Calculated properties

Q: What does r²SCAN+rVV10 give for the reaction Si-Si + HBr → Si-Br + H-Si of one molecule with one Si-Si bond in non-crystalline SiOₓ of composition x = 1.75 (Si40O70 cell) (at one 2.35 Å bond picked as typical, with the attacked Si bonded to 3 O and 1 Si, and the leaving Si to 3 O and 1 Si at angles of 106°, 109° and 117° to the bond) (remark: the glass is a bond-switching model; other bonds change too)?
A: The ZPE correction to the TS energy (relative to the gas-phase molecule and the empty glass) is 0.05 eV and the ZPE-corrected minus uncorrected reaction energy (both measured from the free gas and the empty glass) is 0.10 eV.

Task: estimate the r²SCAN+rVV10 result for the reaction Si-O + H2S → Si-SH + H-O of one molecule with one Si-O bond in FSG dielectric (SiOF) with [F] = 7 at.% (Si36F8O68) (at one 1.59 Å bond picked as typical, with the attacked Si bonded to 1 F and 3 O, and the leaving O to 2 Si at an angle of 153° to the bond) (remark: the glass is a bond-switching model; rough, as the saddle's unstable mode wasn't resolved; the attacked bond doesn't fully break).
Answer: ZPE correction to the TS energy (relative to the gas-phase molecule and the empty glass) 0.08 eV